Task: estimate the r2SCAN result for the (1 1 2) face of Zr₄PdGa [No. 97].
Answer: surface energy 1.76 J/m²

Q: What does r2SCAN give for CaAs₂S₂F₄ [No. 139]?
A: The formation energy is -1.83 eV per atom.

Task: estimate the r2SCAN result for the (001) surface of CsBi4Se7 [C2/m] (remark: may be polar).
Answer: surface energy 0.26 J/m²

Q: What does r2SCAN give for the (1 0 0) face of Mg₂Rh₃In [No. 65]?
A: The work function is 4.39 eV.

Task: estimate the r2SCAN result for AgGaGe₂Se₆ [No. 9].
Answer: electronic permittivity by r2SCAN 6.56

Task: estimate the r2SCAN+rVV10 with independent particles and HSE06's gap, where absorption reaches 1 per μm result for HfSnS₃ [No. 62] (gap: HSE06, wavelength: 589, thickness: 500) (remark: 0.49 eV above the gap).
Answer: photon energy at which absorption reaches 1 per μm 2.16 eV

Q: What does r2SCAN give for chalcopyrite NaPN2 [I-42d]?
A: The bulk modulus is 143 GPa.

Q: What does r2SCAN give for CdZn₁₅Si₈O₄₀ [No. 1]?
A: The shear modulus is 30 GPa and the Young's modulus is 83 GPa.

Q: What does r2SCAN give for Y2FeCo2 [Immm]?
A: The density is 6.45 g/cm³, the energy above competing phases is 60 meV/atom, the cohesive energy is 4.54 eV/atom and the states at Fermi level is 0.66 per eV per atom.

Task: estimate the RPBE result for Cu₃Pd₁₃S₇ [No. 160] (remark: −0.48 eV on another face).
Answer: adsorption energy of H by RPBE -0.15 eV

Q: What does r2SCAN give for Ge₇Si₉ [No. 1]?
A: The shear modulus is 64 GPa and the Young's modulus is 153 GPa.

Task: estimate the a hydrogen-like model (on r2SCAN's band mass) result for the Beᵢ defect in bixbyite In₂O₃ (remark: a hydrogen-like estimate).
Answer: defect's donor level, below the conduction-band bottom 0.03 eV and defect's deepest level, from the nearer band edge 0.10 eV

Task: estimate the r2SCAN result for Zr₇N₈ [No. 2].
Answer: net magnetic moment 0.00 μB per atom

Q: What does r2SCAN give for the (100) surface of LaSi3N5 [P212121] (remark: about 0.6 eV more on a face of like energy)?
A: The semilocal electron affinity is 0.78 eV and the semilocal ionisation energy is 4.48 eV.

Q: What does r2SCAN+rVV10 give for LiZnInF₆ [No. 150]?
A: The bulk modulus is 75 GPa.

Task: estimate the G0W0 with the Bethe-Salpeter equation (from r2SCAN) result for HfNF [No. 14].
Answer: energy of the lowest direct exciton by G0W0 and the Bethe-Salpeter equation 4.10 eV and calculated binding energy of the exciton that the optical gap counts 0.39 eV